- bare Ru(0001) surface, C atom (in C7H9; bonded to 3 C, and to Ru of the surface) of the adsorbed product of the step Ru(EtCp)2 → Ru(EtCp)* + EtCp*, adsorbate coverage of 0.99 per nm²: r2SCAN+rVV10 (remark: the product may have lower forms) shortest bond length C-C 1.43 Å, longest bond length C-C 1.50 Å, bond length C-Ru (to the surface) 2.54 Å, height above the adsorbate-free surface's top heavy atom 2.2 Å